Randomly distributed S_Al substitutional defects in scandium trialuminide in Pm-3m, no. 221 (2.9 per 100 lattice sites, or 4% of the Al sites) was studied in DFT (PBEsol), where its typical nearest-neighbor distance d(S–S) equals 4.70 Å, its typical dNN(S→Sc) equals 2.76 Å, its typical dNN(S→Al) equals 2.57 Å, its typical nearest-neighbor distance d(Sc–Sc) equals 4.04 Å, its typical dNN(Sc→Al) equals 2.85 Å and its typical nearest-neighbor distance d(Al–Al) equals 2.85 Å.